1. bare (110)-oriented molybdenum surface, C atom (bonded to 3 H and Pt, and to Mo of the surface; one of 2 alike) of intact adsorbed Pt(MeCp)Me3, adsorption density 0.89 nm⁻²: RPBE ΔSCF on r2SCAN+rVV10 geometries (remark: its lab check passed, but had no case like this; partly dissociated, with a bond stretched by over 18%) C 1s core-level binding energy relative to EF (calibrated against one experimental peak) 284.04 eV
2. bare Ru(0001), Cl atom (bonded to 3 Ru of the surface; one of 2 alike) of reacted WCl6 (split into Cl4W (on Ru) and 2 × Cl (on Ru)), coverage 0.99 per nm²: r2SCAN ΔSCF on r2SCAN+rVV10 geometries (remark: its lab check passed, but had no case like this; other products may be lower) Cl 2p3/2 core-level binding energy relative to EF (calibrated against one experimental peak) 198.80 eV
3. Si2CN4 (silicon carbodiimide nitride) in Aea2, iron incorporated on the silicon sublattice (FeSi): DFT (r2SCAN) nearest-neighbor Fe-N distance (charge state 0) 1.84 angstrom, displacement of Fe from the lattice site in charge state 0 0.14 angstrom, nearest-neighbor Fe-N distance (charge state -1) 1.89 angstrom, displacement of Fe from the lattice site in charge state -1 0.16 angstrom, nearest-neighbor Fe-N distance (charge state -2) 1.94 angstrom, displacement of Fe from the lattice site in charge state -2 0.25 angstrom
4. bare (111)-oriented silver surface, N atom (in H3N2; bonded to 2 H and N, and to Ag of the surface) of the adsorbed product of the step N2H4 → NHNH2* + H* (N2H4 dissociates at a bond to H), adsorption density 0.87 nm⁻²: RPBE ΔSCF on r2SCAN+rVV10 geometries (remark: the product may have lower forms) N 1s core-level binding energy relative to EF (calibrated against one experimental peak) 399.88 eV
5. gas-phase formation of SiH2ClCH3 and CH4 from SiHCl(CH3)2 and H2 by protonolysis: ωB97X-D3(BJ) Si–C interatomic distance for the bond that reacts in the first reactant 1.86 angstrom, MBO(Si–C) for the reacting bond in the first reactant 1.13, Si partial charge in the first reactant (Hirshfeld scheme) 0.37 e, r_H–H (reacting bond, reactant 2) 0.76 angstrom, MBO of the reacting H–H bond in reactant 2 1.00
6. In_Al near the a-Al2O3/a-In3GaZn2O8 interface, distance to interface 2 = 1.0 Å, in a-Al2O3, O coordination number 5: hybrid DFT (HSE06) (remark: one site in one model; shallow levels aren't counted) stable charge state q for any EF in the a-In3GaZn2O8 gap 0.00 e
7. the reaction IrCp(CO)* → Ir(Cp)* + CO* on Ir(100): rev-vdW-DF2 (remark: this method missed its lab check; an adsorbate's ring lies on the surface, and has nearly left its metal; an earlier saddle may be higher) activation energy (Ea) relative to the adsorbed reactant state 0.38 eV
8. Y,Gd-codoped polar orthorhombic (Pca2_1) HfO2 with Y on 6.25% and Gd on 6.25% of the cation sites and compensating vacancies on 3.12% of the O sites, at zero stress, one Hf28Y2Gd2O62 SQS realization, spatially uniform switching, roles of polar and spacer layers exchanged: r2SCAN+rVV10 (remark: not checked against measurements) ferroelectric switching barrier 47.7 meV per formula unit, energy of the switched state referenced to the as-built state, dopants staying on the same sites 39.8 meV per formula unit, spontaneous polarization Ps (half the switched charge along c) 43.1 μC/cm²
9. Al-substituted CdTe (F-43m, 3.12% Al occupancy on the Cd site, 4.5×10²⁰ cm⁻³), non-SOC calculation, ordered array of charge-neutral dopants, undoped r2SCAN+rVV10 cell parameters: HSE06 on r2SCAN geometries (remark: this method missed its lab check; the sampled k-points may miss some valleys) absorption-edge blueshift for the pristine host with as many added electrons and a uniform compensating background 1.110 eV, conductivity effective mass of the undoped host with an equal electron concentration in jellium 0.338 m0, unscreened ħω_p (undoped host, same electron count, jellium background) 1.36 eV
10. a 3-atom Mn cluster on 4H-SiC(0001), with one H on each top Si atom, lowest form found, including any reaction with the surface: rev-vdW-DF2 (remark: the same calculation in r2SCAN+rVV10 missed its lab check; it reacts with the surface, and a lower structure may well be missing) Eb/n relative to isolated adatoms (positive = attractive) 1.13 eV, binding energy per atom relative to free atoms (positive = bound) 1.88 eV
11. galena (PbS) in Fm-3m, Hf on Pb's site: hybrid DFT (HSE06) nearest-neighbor Hf-S distance (charge state +2) 2.57 angstrom, displacement of Hf from the lattice site in charge state +2 0.00 angstrom
12. the aqueous cleavage of the Si-Si bond of Si(OH)F-Si on an edge of a ten-atom cage cut from silicon and capped with H, as on a (100) face (a cluster model of silicon) by OH⁻ with N(CH3)4⁺, 3 further explicit waters, etchant at 1 mol/L, its parts already together, associative path: ωB97M-V/SMD//B3LYP-D4 (remark: this method missed its lab check; the change with temperature is unreliable) largest free energy barrier at 80 °C measured from the reactants or any preceding minimum 57.3 kJ mol⁻¹, log10(k_Eyring/s⁻¹) per bond at 80 °C with 1 mol/L pre-associated etchant 4.4
13. aqueous oxidation of the Si-Si bond of SiF-Si at a corner of a ten-atom cage cut from silicon and capped with H, as on a (111) face (a cluster model of silicon) by H2O2 with F⁻, 3 extra explicit H2O, preassociated etchant at 1 mol/L, multistep oxidation: r2SCAN-D4/SMD//B3LYP-D4 (remark: this method missed its lab check) relative Gibbs energy of the pre-reactive complex (25 °C, separated reactants as zero) 26.8 kJ mol⁻¹, G(TS1) − ΣG(isolated reactants) at 25 °C (Si–O bond formation and 2 H transfers) 60.8 kJ mol⁻¹, G(adduct intermediate) − G(separated reactants) at 25 °C 21.3 kJ mol⁻¹, Gibbs free energy of TS2 (Si–O formation, Si–Si and O–O cleavage, H transfer) relative to the separated reactants at 25 °C 37.6 kJ mol⁻¹, ΔG(separated reactants → product complex) at 25 °C -473.3 kJ mol⁻¹
14. the aqueous cleavage of the Si-O bond of Si(OSiH3)2Cl-OSiH3 (a cluster model of SiO2) by water (helped by H3PO4), 3 further explicit waters, etchant at 1 mol/L, associative path: LC-ωPBE-D3(BJ)/SMD//B3LYP-D4 (remark: this method missed its lab check) Gibbs free energy of the second intermediate (adduct) relative to the separated reactants at 25 °C 44.0 kJ mol⁻¹, G_rel of the 3rd TS (Si-O bond-breaking step, T = 25 °C, zero at isolated reactants) 57.2 kJ mol⁻¹
15. IrO2 (iridium(IV) oxide) in P4_2/mnm, bound P–vacancy pair, with the vacancy on the O site,: RPBE on rescaled r2SCAN geometries (remark: not checked against measurements) log10 of the vacancy concentration per host atom required to trap 50% of the P at 100 °C -37.4, log10 of the vacancy concentration per host atom required to trap 50% of the P at 400 °C -20.8, log10 of the vacancy concentration per host atom required to trap 50% of the P at 800 °C -13.2
16. amorphous InGaO_x (In/Ga = 2/1), O atom (bonded to 3 In; 2.76 Å from the defect) at interstitial H (charge -1; as H on metal; nearest metals In at 1.7 Å, In at 2.7 Å, In at 2.9 Å, In at 3.3 Å and In at 3.4 Å): LAK on r2SCAN geometries (remark: such values missed their lab check; a learned potential made the glass; usually not the lowest form at this charge; includes a lasting rearrangement of the glass) oxygen-17 quadrupolar coupling C_Q 4.19 MHz
17. a free-standing (001) film of 6 cation layers cut from polar orthorhombic (Pca21) Hf0.5Zr0.5O2, polar axis c, Hf and Zr in alternate planes, 1×2 cell, with 2 × (OH⁻ added on the positive face and H⁺ added on the negative face), doped with 2 In for Hf and 1 O vacancy per 53 Å² cell, dopants in the outermost cation layer at the polarization's positive face: r2SCAN+rVV10 (remark: not checked against measurements; includes a lasting rearrangement of the host; sensitive to the arrangement of H; the k-mesh can miss a band edge) surface ionization energy at the positive end of the polarization 7.41 eV, ionization energy (IE) at the face with negative polarization charge 5.76 eV, electron affinity of the positive polar surface 3.99 eV, electron affinity (negative polarization face) 2.34 eV, theoretical energy band gap (counting any surface states) 3.42 eV
18. monoclinic hafnium dioxide in P2_1/c, fluorine–titanium complex (FO–TiHf), charge 0, spin 1/2, on the O site with 3 Hf at a mean 2.08 Å, about C1 symmetry, nucleus: O with 1 Ti at 2.10 Å and 3 Hf at 2.13 to 2.23 Å, 2.1 Å from the atom with the most spin: hybrid DFT (HSE06) ¹⁷O A_iso 2.63 MHz, ¹⁷O dipolar hyperfine coupling T (A∥ = a_iso + 2T) -2.11 MHz, electric quadrupole interaction constant eQV_zz/h of O-17 -0.99 MHz, asymmetry parameter η 0.83, Voronoi spin population of the atom 0.015 electrons, p-orbital spin population in the atom's PAW sphere 0.002 electrons
19. amorphous Ga-Zn oxide (Ga:Zn = 1:1), O atom (bonded to 4 Zn at 1.94 to 1.99 Å), defect-free, quenched sample 7: r2SCAN with semicore states (remark: such values missed their lab check; a learned potential made the glass) oxygen-17 quadrupolar coupling C_Q 0.66 MHz
20. bare (100)-oriented copper surface, C atom (bonded to 3 H and Si; one of 3 alike) of intact adsorbed SiMe3Cl, adsorption density 0.99 nm⁻²: r2SCAN+rVV10 length of the shortest carbon–hydrogen bond 1.09 angstrom, maximum bond distance r_max(C–H) 1.10 angstrom, C–Si bond length 1.85 angstrom, height above the topmost non-hydrogen atom of the adsorbate-free surface 3.5 angstrom
21. NiSi2 (nickel disilicide) in Fm-3m, interstitial helium atom (He_i), most favorable site, He coordination: 8 Si + 6 Ni, reference state: He(g): DFT (r2SCAN) (remark: not checked against measurements) heat of solution without zero-point correction 1.76 eV, zero-point-corrected energy of solution ΔE_sol 1.88 eV
22. reaction CHC* → CH* + C* on Sc/Si-terminated ScSi(010) (axes c < a < b): rev-vdW-DF2 (remark: not checked against measurements) ΔE of reaction with adsorbates at infinite separation 0.60 eV
23. product complex of the gas-phase oxygen transfer Ir(hfac)(CO)2 + N2O → IrO(hfac)(CO)2 + N2, singlet; hfac: hexafluoroacetylacetonate: ωB97X-D3(BJ) (remark: spin-contaminated) r_N–O (bond cleaved in the reaction) 3.32 angstrom, bond order (Mayer) of the N–O bond broken on going from reactants to products 0.00, separation of the iridium and oxygen atoms between which the reaction forms a bond 1.96 angstrom, Mayer bond order of the Ir–O bond formed in the reaction 1.01
24. Si-N scission by H3PO4 (aqueous, H-rich nitride or polysilazane cluster model SiH3-NHSiH3), 3 additional explicit H₂O, etchant at 1 mol L⁻¹, associative reaction path: ωB97M-V/SMD//B3LYP-D4 (remark: this method missed its lab check; rough, as its top isn't a saddle; ωB97M-V's Si-N barriers are far below those from measured etch rates) largest free energy barrier at 25 °C measured from the reactants or any preceding minimum 54.0 kJ mol⁻¹, lg(k/s⁻¹) per bond from Eyring theory at 25 °C and c(etchant) = 1 mol/L 3.3, base-10 logarithm of the second-order rate constant per bond in L/(mol·s) from the Eyring equation at 25 °C and infinite dilution 3.3
25. CoSi2 (cobalt disilicide) in Fm-3m, iridium incorporated on the silicon sublattice (IrSi): RPBE on r2SCAN geometries (remark: not checked against measurements) defect formation energy of dissolved Ir, chemical potentials fixed by bulk Ir and bulk Si 0.70 eV
26. amorphous multicomponent oxide with In, Ga and Zn cations in a mole ratio of 2:1:2, O atom (bonded to 1 In, 1 Ga and 2 Zn; 3.55 Å from the defect) at interstitial H (charge +1; as a hydroxyl; nearest metals Zn at 2.5 Å, Ga at 2.5 Å, Zn at 2.5 Å, In at 2.7 Å and In at 2.7 Å): DFT (r2SCAN) (remark: not checked against measurements; a learned potential made the glass; includes a lasting rearrangement of the glass; without the cell's charged background, about 0.2 eV higher per unit of positive charge; with the core hole its sign may differ) O 1s binding energy shift in the initial-state approximation, relative to the O mean in the pristine film 0.44 eV, O 1s binding energy shift without final-state effects, relative to the same atom in the absence of the defect -0.04 eV
27. aqueous cleavage of the Si-O bond of Si(CH3)(OH)2-OSiH3 (a cluster model of a low-k organosilicate) by acetic acid, 3 additional explicit H₂O, etchant at 1 mol L⁻¹, associative reaction path: LC-ωPBE-D3(BJ)/SMD//B3LYP-D4 (remark: this method missed its lab check) largest free energy barrier at 25 °C measured from the reactants or any preceding minimum 86.0 kJ mol⁻¹, lg(k/s⁻¹) per bond from Eyring theory at 25 °C and c(etchant) = 1 mol/L -2.3
28. bare θ-TaN(0001), ending in Ta, C atom (in C4H12NSi; bonded to 3 H and N; C-N 1.46 Å) of reacted SiMe2(NMe2)2 (split into C4H12NSi (on Ta) and C2H6N (on Ta)), adsorption density 1.12 nm⁻²: r2SCAN+rVV10 (remark: the surface is metastable, as it has a lower form; other products may be lower) C–H bond length 1.10 angstrom, height above the topmost non-hydrogen atom of the adsorbate-free surface 2.9 angstrom
29. α-cristobalite SiO2(101) slab bearing 4.9 single silanols (≡Si-OH) per square nanometer of surface, loss peak (mostly the O-H stretch of OH bonded to Ta; the higher in wavenumber of 2 such) in the infrared difference spectrum (after less before, reacting groups only, field normal to the surface, 20 cm-1 line width) of the step Ta-O-H* + HfCl4 → Ta-O-HfCl3* + HCl (earlier: TaCl5 binds at O-H and loses Cl as HCl, then H2O replaces the grafted group's Cl with OH, releasing HCl (four times)), cell area 1.6 nm²: r2SCAN+rVV10 (remark: not checked against measurements; the product may have lower forms) IR band strength lost per cell, taken as that of one line with the same peak amplitude 29 km/mol
30. reaction RuCl2(CO)3(g) + Al(CH3)3(g) → RuAl(s) + 1/2 C2H6(g) + 2 CH3Cl(g) + 3 CO(g): RPBE//rev-vdW-DF2 (remark: this method missed its lab check, putting depositions too far uphill) reaction energy (electronic) 0.97 eV, reaction free energy at 200 °C with each gas at 1 bar -1.06 eV, reaction free energy at 300 °C with each gas at 1 bar -1.46 eV, reaction free energy at 400 °C with each gas at 1 bar -1.85 eV
31. GeS2 (amorphous), reaction Ge-S + H2S → Ge-SH + H-S of one molecule with one Ge-S bond, at one Ge–S–Ge linkage of 89°, 2.42 Å breaking bond selected for a low-energy final state, target Ge bonded to 2 S, leaving S to 2 Ge: r2SCAN+rVV10 (remark: this method missed its lab check on reaction energies; a learned potential made the glass; other bonds change too; the search may have missed a lower form) ΔEr with respect to the isolated gas molecule and the empty glass host (exothermic if < 0) -0.19 eV
32. amorphous InGaZnO4 with 6.9 OH/nm², band of the Hf-Cl stretch of Cl bonded to Hf (one mode per cell) at the reacting site after the step O-H* + O-HfCl3* → (O)2HfCl2* + HCl (earlier: HfCl4 binds at O-H and loses Cl as HCl), cell area 1.2 nm²: DFT-PBEsol (remark: not checked against measurements; one small patch, and a learned potential made the glass; the product may have lower forms; less sure, as it couples to atoms that were held; rough, from few k-points) absolute IR intensity A per cell (E ∥ surface, both directions summed) 14 km/mol